crystal & symmetry & system & method & remark & result \\
\hline
a-Si$_2$N$_2$O terminated by NH$_2$ (1.7 nm⁻²), OH (3.4 nm⁻²) and NH (3.4 nm⁻²) & - & surface Si atom (bonded to 2 O and N, and to O of the adsorbate; 1.8 Å below the adsorbate-free surface's top heavy atom) beside the adsorbed product of the step NH2* + H2O2 → OOH* + NH3, coverage 0.85 per nm² & r2SCAN ΔSCF on r2SCAN+rVV10 geometries & its lab check passed, but had no case like this; one small patch, and a learned potential made the glass; the surface is metastable, as it has a lower form; the product may have lower forms & core-level Si 2p3/2 binding energy (from the vacuum level of the adsorbate-free surface, calibrated to one measured line) 107.24 eV; core-level Si 2p3/2 binding-energy shift (relative to the substrate's own line) 0.58 eV; initial-state part of the Si 2p3/2 shift (relative to the substrate's own line) 0.22 eV; final-state (screening) part of the Si 2p3/2 shift (relative to the substrate's own line) 0.36 eV \\
Co thermal ALD on Co(0001) with Co(CO)$_3$(NO) as the precursor and (CH$_3$)$_3$CNH$_2$ as the co-reactant & - & doses: 10 Pa for 2 s then 100 Pa for 10 s, with 5 s purges & a mean-field microkinetic model on optB88-vdW//rev-vdW-DF2 (worse than guessing on published processes) & this model missed its lab check; the model has no sink for the precursor's carbon, so any that stays limits growth; unlimited, CVD-like growth from an endless supply of gas, with solid CoN (which is unstable to its elements at 300 °C, and so stands for an impure film) favoured; the precursor alone deposits more if its residues can form a compound & net Co growth per cycle (300 °C) 36 atoms/nm²; net Co growth per cycle (400 °C) 1200 atoms/nm² \\
V_O near the interfaces of a Hf$_{0.5}$Zr$_{0.5}$O$_2$/SiO$_2$ bilayer on Si(001) & - & 0.1 Å into the amorphous Hf0.5Zr0.5O2 from interface 2, the first interface of SiO2 with Hf0.5Zr0.5O2, at a site bonded to 1 Si + 2 Zr & DFT-HSE06 & one site in one model; the defect moves or rebonds away from this site & net spin moment (charge state +2) 0.00 μB; shortest distance across the vacancy, Si-Zr (charge state +2) 3.35 Å \\
non-crystalline In–Ga–Zn oxide with [In]:[Ga]:[Zn] = 2:1:3 & - & In atom (neighbours O at 2.10, 2.13, 2.15, 2.17 and 2.21 Å; nearest metal In at 3.20 Å; 4.49 Å from the defect) at an O vacancy with one H 2.9 Å away (charge 0; as H on metal; the missing O was bonded to 3 In; the metals nearest to the vacant site are In at 2.1 Å, In at 2.5 Å, In at 2.6 Å, Ga at 2.7 Å and Ga at 3.1 Å) & DFT-r2SCAN & a learned potential made the glass; the structure isn't a minimum in HSE06; it may ionize in a larger cell; this form is never the stable one in HSE06 & net s spin on the atom (in its PAW sphere) 0.005 electrons; net p spin on the atom (in its PAW sphere) 0.000 electrons; net d spin on the atom (in its PAW sphere) 0.001 electrons \\
amorphous In-Ga oxide (In:Ga = 1:2) & - & O atom (bonded to 1 In and 2 Ga; 2.90 Å from the defect) at interstitial H (charge -1; as H on metal; nearest metals Ga at 1.5 Å, Ga at 2.8 Å, Ga at 3.0 Å, Ga at 3.3 Å and In at 3.4 Å) & DFT-r2SCAN & not checked against measurements; a learned potential made the glass; usually not the lowest form at this charge; without the cell's charged background, about 0.2 eV higher per unit of positive charge; with the core hole its sign may differ & initial-state O 1s binding-energy shift (relative to its element's mean in the defect-free film) -0.24 eV; initial-state O 1s binding-energy shift (relative to the same atom without the defect) -0.20 eV \\
single H atom bound to the Ni/Si-terminated NiSi(111) slab already bearing 6.0 I adatoms per nm² & - & 1.16 nm² cell & RPBE//rev-vdW-DF2 & the same calculation in rev-vdW-DF2 missed its lab check on clean surfaces & formation energy (against H2(g)) -0.03 eV; change in adsorption energy from the clean surface (positive if weaker) 0.50 eV \\
Al$_{0.75}$Sc$_{0.25}$N in the flat-layer P6_3/mmc-type hexagonal structure (planarity imposed), cation sites 6.25% occupied by Zr and 2.08% vacant for charge neutrality & - & clamped to the wurtzite phase's (0001) plane at -1% biaxial strain, one quasi-random Al32Sc12Zr3N48 cell & r2SCAN+rVV10 & not checked against measurements & energy relative to the wurtzite film 258.0 meV per formula unit \\
adsorbate-free Ru(0001) & - & band of the up-and-down vibration of H bonded to three Ru (mixed with the in-plane vibration of H bonded to three Ru; one mode per cell) at the reacting site after the step C5H5* → C5H4* + H* (earlier: Cp is adsorbed alone), 1.0 nm² cell & r2SCAN+rVV10 & the product may have lower forms & share of the named motion in the band 79 % \\
trigonal Ta$_2$C & P-3m1, no. 164 & vanadium in an interstitial position & DFT-r2SCAN & - & Bader charge of V -0.40 e; magnetic moment of V 0 μB; relaxation volume 17.1 Å³; shortest V-Ta distance 2.37 Å; shortest V-C distance 2.39 Å \\
bare TiN(100) surface & - & surface Ti atom (bonded to 5 N and H, and to Si of the adsorbate; 0.1 Å below the adsorbate-free surface's top heavy atom) beside the adsorbed product of the step SiH3(NiPr2) → SiH3* + NiPr2*, coverage 0.86 per nm² & PBEsol ΔSCF on r2SCAN+rVV10 geometries & its lab check passed, but had no case like this; the product may have lower forms & core-level Ti 2p3/2 binding-energy shift (relative to the substrate's own line) 0.09 eV \\
SiHCl$_3$ at Si-terminated MoSi$_2$(112) (tetragonal polymorph) precovered by 4.0 PF$_3$ per nm² & - & 1.24 nm² cell & optB88-vdW//rev-vdW-DF2 & the same calculation in rev-vdW-DF2 missed its lab check on clean surfaces; an adsorbed state may be short-lived; the layer has a lower arrangement that the search missed; the search may have missed a lower arrangement of the layer & adsorption energy (negative if bound) -0.65 eV; change in adsorption energy from the clean surface (positive if weaker) -0.14 eV \\
bare Ta(110) substrate & - & ordered monolayer of the carboxylic acid C12H24O2 (R-COOH → RCOO* + ½ H2, R = undecyl), 3.72 molecules per nm², 2 per cell & rev-vdW-DF2 & not checked against measurements & work function of the uncoated surface 5.06 eV \\
alpha-quartz SiO2 & P3221 & Pb on Si's site, charge -1, spin 1/2, about C1 symmetry, nucleus: Si with 4 O at 1.57 to 1.63 Å, 3.39 Å from the atom with the most spin & PBEsol on HSE06 geometries & the isotropic part lacks core polarization & isotropic ²⁹Si hyperfine coupling a -16.0 MHz; axial ²⁹Si hyperfine coupling b (A∥ = a + 2b) -1.36 MHz \\
adsorbed CH$_3$ on Si(111):H with every surface Si site bearing one H & - & coverage 0.87 per nm², reacted: CH4 (with H from the surface, unbound) & HSE06-D3//r2SCAN+rVV10 & not checked against measurements; other products may be lower & reactive adsorption energy from the gas (negative if exothermic) -1.45 eV \\
NH$_2$ adsorbed on the Ir(211) surface with 1.6 preadsorbed acetylacetonate ligands per nm² & - & 1.82 nm² cell, acac: acetylacetonate & r2SCAN+rVV10//rev-vdW-DF2 & the same calculation in rev-vdW-DF2 missed its lab check on clean surfaces; the layer has a lower arrangement that the search missed; the search may have missed a lower arrangement of the layer & formation energy (against NH3(g) and H2(g)) -1.27 eV \\
shorted PbTiO$_3$-based FeCAP (P4mm phase, (001) orientation) with Pt(001) electrodes & - & 17 cation planes thick, ending in TiO2, fcc Pt strained to fit the film, abrupt single-domain model, with Al in place of all the outermost cations at its top interface, polarized toward the top interface, reached by spontaneous reversal from the opposite polarity & TASK on r2SCAN+rVV10 geometries & not checked against measurements; carriers spilled into the film in r2SCAN+rVV10, so barriers and fields reflect a pinned band edge, not the interface & out-of-plane electric field in the film (negative if it opposes the polarization) -2.9 MV/cm \\